First-principles data

## CdSbSe2I (space group C2/m), (100) surface, 13.5 Å film
HSE results
ionization potential: 5.72 eV

## Ga2In2PSb3(11-20) surface (space group P3m1), film thickness 6.5 Å
GGA-PBEsol results
surface energy: 0.46 J/m²